Calculated properties

Crystal & Space group & Method & Result \\
\hline
BaSiS$_{3}$ & P6$_{3}$/mmc & time-dependent r2SCAN & main peak of electron energy loss by TDDFT 23.9 eV \\
TlReO$_{4}$ & P2$_{1}$3 & r2SCAN, of the electrons alone, at long wavelengths & refractive index 1.816; birefringence 0.000 \\
CsPd$_{2}$Se$_{3}$ & R$\bar{3}$m & r2SCAN+rVV10 & free path beyond which half of the heat is carried at 300 K by the Boltzmann equation in r2SCAN 18.2 nm; mean lattice thermal conductivity with one isotope of each element at 300 K by the Boltzmann equation in r2SCAN 1.70 W/(m K); share of the heat-carrying phonons' scattering that is by four-phonon collisions at 300 K by the Boltzmann equation in r2SCAN 12 %; lattice thermal conductivity in its best direction at 300 K by the Boltzmann equation in r2SCAN 2.15 W/(m K) \\
YAuIn & P$\bar{6}$2m & r²SCAN & spin polarisation of the current, negative for the minority spin 0.0 % \\